TiPd2 (I4/mmm), uniaxial ε_[100] = +3%, ε⊥ = 0 | PBEsol | density of states within about 0.2 eV of the Fermi level 0.691 states/eV per atom | mean Fermi velocity 3.267 10⁵ m/s | energy relative to the unstrained cell 6.098 meV/atom | uniaxial stress, positive in tension 4.889 GPa